DFT results

compound, system, theory, remark, result
C at the coincidence interface of Mo(110) with N-terminated WC-type TaN(0001), "one solute atom per 1.05 nm², matched at 15:14 surface cells, rotated by 0.4°, TaN strained by 1.4% and -0.7%", PBEsol, "not checked against measurements; an idealized interface, with no sites tried inside the TaN", segregation energy from an interstitial site in bulk Mo (negative if bound) (most stable site) -1.98 eV
"amorphous oxide of aluminum, tin and zinc, metal atomic ratio 1:2:4", -, DD-PBE0, a learned potential made the glass; not checked against measurements; larger cells give narrower gaps, computed gap with tail states 3.75 eV